Calculated properties

We ran r2SCAN+rVV10 on Ti(PO4)Cl (space group P4/nmm) and found that its magnetic moment is 0.00 Bohr magnetons per atom.

When Cr1 F5 Sc1 (space group No. 11) is calculated with r2SCAN+U+rVV10 (remark: the magnetic order is undecided), the magnetic moment is 0.00 Bohr magnetons per atom.

When AgInSeS (space group I212121) is calculated with r²SCAN, the magnetic moment is 0.00 Bohr magnetons per atom.

When Hg5 Pr1 Pt3 (space group No. 38) is calculated with r²SCAN (remark: 4f moments left out), the magnetic moment is 0.00 Bohr magnetons per atom.

We ran r2SCAN+rVV10 on Li4 Mn2 N2 S1 (space group No. 139) and found that its magnetic moment is 0.00 Bohr magnetons per atom.

We ran r²SCAN on Al8 Fe4 Ni1 (space group No. 107) and found that its magnetic moment is 0.00 Bohr magnetons per atom.

When Co2O2(SO4)·3H2O (space group P1) is calculated with r2SCAN+rVV10, the magnetic moment is 0.00 Bohr magnetons per atom.

When Ag1 O3 Ru1 (space group No. 167) is calculated with r²SCAN, the magnetic moment is 0.00 Bohr magnetons per atom.

We ran r²SCAN on Au1 Ba3 (space group No. 167) and found that its magnetic moment is 0.00 Bohr magnetons per atom.

We ran HSE06 on Cu1 Na1 Se1 (space group No. 129) and found that its magnetic moment is 0.00 Bohr magnetons per atom.

We ran r²SCAN on Hg1 Rh1 (space group No. 221) and found that its magnetic moment is 0.00 Bohr magnetons per atom.

We ran r2SCAN+D4 on NH4IO3 (space group R3m) and found that its magnetic moment is 0.00 Bohr magnetons per atom.